{"compound": "O atom in an interstitial position near the boundary between orthorhombic Hf0.5Zr0.5O2(100) and amorphous SiO2", "system": "0.2 Å into the orthorhombic Hf0.5Zr0.5O2 from interface 1, bonded to 1 Hf + 2 Zr at charge +1, bonded to 1 Hf + 2 Zr at charge -2", "method": "TASK", "remark": "one site in one model; shallow levels aren't counted; the defect moves or rebonds away from this site", "stable charge with the Fermi level at the VBM of orthorhombic Hf0.5Zr0.5O2 [e]": 1, "stable charge with the Fermi level at the CBM of orthorhombic Hf0.5Zr0.5O2 [e]": -2}